vdW-DF-C09 gives LuNaO2(001) surface [I41/amd, No. 141] (10.1 Å slab) a VBM depth below vacuum of 4.22 eV.
PBE0@PBE gives AlGaN2(11-20) surface [P3m1, No. 156] (4.8 Å slab) a VBM depth below vacuum of 6.70 eV.
r2SCANh predicts that a two-dimensional structure of CoC2N2S2 [C2/m, No. 12] (3 ML) (remark: doubtful) has a VBM depth below vacuum of 6.32 eV.
DFT-LDA predicts that a sheet of Hf2Zr2S5Se3 [Cm] (1 layer) has a VBM depth below vacuum of 6.02 eV.